First-principles data

## monoclinic GaIn2N5Sc2 (#8), V_N⁰ (site 2 of 5), 30-atom cell
r2SCAN meta-GGA results
average outward displacement of the defect's nearest neighbors: -0.005 Å
max. displacement of host atoms: 0.113 Å

## tetragonal NbO4V (#113), v_V⁰, 24-atom cell
DFT (PBEsol) results
average outward displacement of the defect's nearest neighbors: 0.166 Å
max. displacement of host atoms: 0.276 Å

## rutile HfO2 (#136), V_Hf⁰, 24-atom cell
DFT (PBE) results
average outward displacement of the defect's nearest neighbors: 0.213 Å
max. displacement of host atoms: 0.477 Å

## orthorhombic GeO4Sn (#65), Ge_Sn⁰, 24-atom cell
DFT (PBEsol) results
average outward displacement of the defect's nearest neighbors: -0.097 Å
max. displacement of host atoms: 0.124 Å

## CsMnCl3 (R3m), neutral Cl vacancy (site 1 of 3), 30-atom cell
DFT (PBEsol) results
average outward displacement of the defect's nearest neighbors: 0.276 Å
max. displacement of host atoms: 0.333 Å

## orthorhombic F8Mg3Zn (#47), V_F⁰ (site 2 of 4), 36-atom cell
DFT (PBE) results
average outward displacement of the defect's nearest neighbors: -0.088 Å
max. displacement of host atoms: 0.165 Å

## Zn4S3Se (P3m1), neutral S vacancy (site 3 of 3), 32-atom cell
r2SCAN meta-GGA results
average outward displacement of the defect's nearest neighbors: -0.227 Å
max. displacement of host atoms: 0.701 Å

## In2Ga2S3Se (P3m1), neutral In vacancy (next to 1 Ga and 3 S), 32-atom cell
PBE+D3(BJ) results
average outward displacement of the defect's nearest neighbors: -0.383 Å
max. displacement of host atoms: 1.689 Å

## monoclinic CHfN2Ti2 (#8), V_N⁰ (next to 3 Hf and 3 Ti), under -1.5% of biaxial strain in the (11-20) plane, 24-atom cell
DFT (PBEsol) results
average outward displacement of the defect's nearest neighbors: 0.051 Å
max. displacement of host atoms: 0.086 Å

## trigonal MoSTe3W (#156), V_Te⁰ (site 3 of 3), 24-atom cell
rev-vdW-DF2 results
average outward displacement of the defect's nearest neighbors: -0.019 Å
max. displacement of host atoms: 0.053 Å

## Zr6PtGa2 (P-62m), neutral Pt-on-Ga antisite, 27-atom cell
DFT (PBE) results
average outward displacement of the defect's nearest neighbors: -0.048 Å
max. displacement of host atoms: 0.139 Å

## triclinic MoS2Se2W (#1), V_Se⁰ (site 2 of 4), 24-atom cell
r2SCAN+D3(BJ) results
average outward displacement of the defect's nearest neighbors: -0.054 Å
max. displacement of host atoms: 0.070 Å

## monoclinic GeHf5N8 (#6), V_Hf⁰ (site 3 of 5), 28-atom cell
DFT (PBEsol) results
average outward displacement of the defect's nearest neighbors: 0.352 Å
max. displacement of host atoms: 1.237 Å

## rhombohedral BGaP2 (#160), V_B⁰, 28-atom cell
r2SCAN meta-GGA results
average outward displacement of the defect's nearest neighbors: -0.321 Å
max. displacement of host atoms: 1.826 Å

## rhombohedral AsGaInP (#160), V_As⁰, under +1.5% of biaxial strain in the (0001) plane (on the ordered crystal's own axes), 28-atom cell
DFT-LDA results
average outward displacement of the defect's nearest neighbors: -0.265 Å
max. displacement of host atoms: 0.521 Å

## hexagonal NbS4Ti (#187), Nb_Ti⁰, 24-atom cell
r2SCAN+D3(BJ) results
average outward displacement of the defect's nearest neighbors: 0.021 Å